First-principles data

| crystal | case | method | remark | result |
|---|---|---|---|---|
| V_O–N complex near the a-SiO₂/a-InGaZnO₄ interface, model 2 | in the amorphous InGaZnO₄, 1.3 Å away from interface 2 | r2SCAN | one site in one model; a metastable level in HSE06; the glass itself may hold the carrier; the defect moves or rebonds away from this site; includes a wider rearrangement of the stack; the same calculation in HSE06 missed its lab check | Fermi level above the amorphous InGaZnO₄ VBM at which charge states +4 and +3 have equal formation energy 0.73 eV; Fermi level above the amorphous InGaZnO₄ VBM at which charge states +3 and +2 have equal formation energy 0.71 eV; Fermi level above the amorphous InGaZnO₄ VBM at which charge states +2 and +1 have equal formation energy 1.31 eV |
| interstitial O near the interface of amorphous HfO2 on amorphous InGaZnO4 | 5.9 Å into the amorphous InGaZnO4 from interface 2, bonded to 1 In + 1 O + 1 Zn at charge 0, bonded to 1 Ga + 1 In + 1 Zn at charge -2 | TASK | one site in one model; a metastable level in HSE06; its depth differs with its charge; the same calculation in HSE06 missed its lab check | Fermi level above the amorphous InGaZnO₄ VBM at which charge states 0 and -1 have equal formation energy 1.06 eV |